DFT results

Formula	Symmetry	Case	Theory	Result
YSc3O6	P21/m	-	hybrid DFT (HSE06)	calculated least direct gap 4.29 eV; calculated band gap with spin-orbit coupling 4.29 eV; density 4.63 g/cm³; energy above competing phases 58 meV/atom
K2Hf(BO3)2	R-3m, no. 166	-	hybrid DFT (HSE06)	net magnetic moment 0.0 μB/atom
Cu2ZnSiTe2Se2	C2	carriers: holes	HSE06 with spin-orbit coupling where it matters, averaged at 300 K, over all directions	mean hole mass in HSE06 0.39 mₑ
TiSn2O4	P42/mbc, no. 135	-	DFT (r2SCAN)	volume 15 Å³/atom